Formula	System	Functional	Remark	Shift of the onset of the O K-edge absorption (relative to the same atom without the defect) [eV]	Shift of the centroid of the O K-edge absorption (relative to the same atom without the defect) [eV]
amorphous phase of In-Ga-Zn-O with 2:1:3 cation stoichiometry	O atom (neighbours Zn at 2.10 Å (which has 5 O), In at 2.20 Å (5 O), In at 2.27 Å (5 O), In at 2.33 Å (6 O); 2.66 Å from the defect) at an O vacancy (charge +2; the missing O was bonded to 2 In and 2 Zn; nearest metals Zn at 2.5 Å, Zn at 2.5 Å, In at 2.5 Å, In at 3.0 Å and Zn at 3.1 Å)	r2SCAN with half a core hole	such values missed their lab check; a learned potential made the glass	-0.63	-0.64
amorphous indium-gallium oxide (2:1 In:Ga)	O atom (of a hydroxyl; neighbours Ga at 1.92 Å (which has 4 O), Ga at 2.17 Å (5 O), In at 2.37 Å (6 O); H at 0.994 Å; 0.99 Å from the defect) at interstitial H (charge +1; as a hydroxyl; nearest metals Ga at 2.2 Å, Ga at 2.5 Å, In at 2.7 Å, In at 2.8 Å and Ga at 2.8 Å)	r2SCAN with half a core hole	such values missed their lab check; a learned potential made the glass	1.76	1.09